DFT results

## (010)-oriented monoclinic BaBeSiO₄ surface (space group Cm, monoclinic)
HSE06, as a correction to r2SCAN results
HSE06 electron affinity: 2.08 eV
HSE06-calculated ionization energy (IE): 8.40 eV